DFT results

1. ScPdIn2 (space group Cmcm, #63): r2SCAN electrons per atom (filled shells, In 5p) 2.3, band centre from the Fermi level (filled shells, In 5p) -2.98 eV
2. CrMnAs (space group F-43m): r2SCAN electrons per atom (filled shells, As 4p) 4.1, band centre from the Fermi level (filled shells, As 4p) -3.90 eV
3. Ba8RhAu2Sn (space group P2/m, #10): r2SCAN electrons per atom (filled shells, Ba 5p) 6.0, band centre from the Fermi level (filled shells, Ba 5p) -14.40 eV, electrons per atom (filled shells, Rh 4d) 9.1, band centre from the Fermi level (filled shells, Rh 4d) -1.86 eV, electrons per atom (filled shells, Au 5d) 9.9, band centre from the Fermi level (filled shells, Au 5d) -4.78 eV
4. Sc3VPt12 (space group P4/mmm, #123): r2SCAN electrons per atom (filled shells, Sc 3d) 1.9, band centre from the Fermi level (filled shells, Sc 3d) -3.19 eV, electrons per atom (filled shells, V 3d) 3.7, band centre from the Fermi level (filled shells, V 3d) -2.29 eV, electrons per atom (filled shells, Pt 5d) 8.9, band centre from the Fermi level (filled shells, Pt 5d) -3.53 eV
5. BaRhGa6 (space group P4/mmm, #123): r2SCAN electrons per atom (filled shells, Ga 4p) 2.1, band centre from the Fermi level (filled shells, Ga 4p) -3.27 eV
6. La2AuGa10 (space group I4/mmm, #139): r2SCAN electrons per atom (filled shells, Ga 4s) 1.0, band centre from the Fermi level (filled shells, Ga 4s) -6.94 eV, electrons per atom (filled shells, Ga 4p) 2.1, band centre from the Fermi level (filled shells, Ga 4p) -3.84 eV
7. Ba3Ag3InTe6 (space group Cmc2_1, #36): r2SCAN+rVV10 electrons per atom (filled shells, Ag 4d) 9.9, band centre from the valence band top (filled shells, Ag 4d) -4.27 eV, electrons per atom (filled shells, Ba 5p) 6.0, band centre from the valence band top (filled shells, Ba 5p) -13.29 eV, electrons per atom (filled shells, In 5s) 1.1, band centre from the valence band top (filled shells, In 5s) -6.05 eV
8. Co7P4 (space group P-6m2, #187): r2SCAN electrons per atom (filled shells, Co 3d) 7.9, band centre from the Fermi level (filled shells, Co 3d) -2.28 eV, electrons per atom (filled shells, P 3p) 3.7, band centre from the Fermi level (filled shells, P 3p) -5.60 eV
9. ZnCrTi(PO4)3 (space group R3c, #161): r2SCAN+U electrons per atom (filled shells, P 3p) 1.0, band centre from the valence band top (filled shells, P 3p) -6.06 eV, electrons per atom (filled shells, O 2p) 5.0, band centre from the valence band top (filled shells, O 2p) -3.85 eV
10. K2CaHgCl6 (space group R3, #146): r2SCAN+rVV10 electrons per atom (filled shells, K 3p) 6.0, band centre from the valence band top (filled shells, K 3p) -11.37 eV, electrons per atom (filled shells, Hg 5d) 10, band centre from the valence band top (filled shells, Hg 5d) -4.92 eV, electrons per atom (filled shells, Cl 3p) 5.7, band centre from the valence band top (filled shells, Cl 3p) -1.20 eV
11. CaMg6MnO8 (space group P4/mmm, #123): r2SCAN+U electrons per atom (filled shells, Mn 3d) 5.2, band centre from the valence band top (filled shells, Mn 3d) -2.78 eV, electrons per atom (filled shells, O 2p) 5.5, band centre from the valence band top (filled shells, O 2p) -4.30 eV
12. Tb3Cu3Sb4 (space group I-43d, #220): r2SCAN electrons per atom (filled shells, Tb 5d) 2.3, band centre from the valence band top (filled shells, Tb 5d) -2.79 eV, electrons per atom (filled shells, Cu 3d) 9.7, band centre from the valence band top (filled shells, Cu 3d) -3.56 eV, electrons per atom (filled shells, Sb 5s) 1.6, band centre from the valence band top (filled shells, Sb 5s) -9.54 eV
13. NbCl4F (space group P-1, #2): r2SCAN+rVV10 electrons per atom (filled shells, Nb 4d) 2.8, band centre from the valence band top (filled shells, Nb 4d) -2.86 eV, electrons per atom (filled shells, Cl 3p) 5.2, band centre from the valence band top (filled shells, Cl 3p) -1.39 eV, electrons per atom (filled shells, F 2p) 5.5, band centre from the valence band top (filled shells, F 2p) -4.34 eV
14. Hf2TiNi3 (space group Pmmn): r2SCAN electrons per atom (filled shells, Hf 5d) 3.1, band centre from the Fermi level (filled shells, Hf 5d) -2.56 eV, electrons per atom (filled shells, Ti 3d) 3.0, band centre from the Fermi level (filled shells, Ti 3d) -2.51 eV, electrons per atom (filled shells, Ni 3d) 8.8, band centre from the Fermi level (filled shells, Ni 3d) -2.68 eV
15. Cu2AgAl2 (space group P4/mbm, #127): r2SCAN electrons per atom (filled shells, Cu 3d) 9.7, band centre from the Fermi level (filled shells, Cu 3d) -4.25 eV, electrons per atom (filled shells, Ag 4d) 9.8, band centre from the Fermi level (filled shells, Ag 4d) -5.64 eV, electrons per atom (filled shells, Al 3p) 2.7, band centre from the Fermi level (filled shells, Al 3p) -4.32 eV
16. Ta3CrAl2C (space group Fd-3m): r2SCAN electrons per atom (filled shells, C 2p) 3.3, band centre from the Fermi level (filled shells, C 2p) -4.44 eV